[r²SCAN+U] (010)-oriented nickel orthoborate kotoite surface, O termination above half a plane of B, 2 O and 3 Ni: outer atoms move out from slab middle (O) = -0.14 Å
[r²SCAN with HSE06 band edges] stillwellite-type LaSiBO5 (space group P31, No. 144), antisite silicon on the boron sublattice, Δμ at the growth limit of lowest defect ΔHf: formation energy with Fermi level at valence band top (charge +1) = -3.12 eV, formation energy with Fermi level at valence band top (charge 0) = 2.24 eV, formation energy with Fermi level at valence band top (charge -1) = 7.07 eV
[DFT-HSE06] (011)-oriented weberite Na2NiCrF7 surface, F (out of 3 F) termination above F, from the bulk band edges: electron affinity = 3.46 eV
[r²SCAN+U] (010)-oriented CaFeGaO4 surface (space group Cmcm, No. 63), half a plane of O termination above FeGa: outer atoms move out from slab middle (O) = -0.04 Å
[r²SCAN with HSE06 band edges] Ba3Sn2O7 (space group I4/mmm), K on Ba's site, site 4e at 0 0 0.19, in the growth that favours it most (remark: further charges may be stable): formation energy with Fermi level at valence band top (charge +1) = 1.36 eV, formation energy with Fermi level at valence band top (charge 0) = 1.33 eV, formation energy with Fermi level at valence band top (charge -1) = 2.10 eV
[DFT-r2SCAN] (100)-oriented ordered W0.75Mo0.25 surface (space group Fm-3m, No. 225), half a plane of WMo termination above 2 W: work function = 3.66 eV
[r²SCAN with HSE06 band edges] Na6MgS4 (space group P63mc, No. 186), promethium incorporated on the sodium sublattice, 6c site at fractional coordinates (0.47, 0.53, 0.33), growth optimized for forming this defect (remark: further charges may be stable): formation energy with Fermi level in mid gap = -0.60 eV
[DFT-r2SCAN] Mn4GaGeC2 (space group P-6m2), neutral Ge vacancy, Ge-rich: unrelaxed formation energy = 1.06 eV, change of net moment = 2.6 μB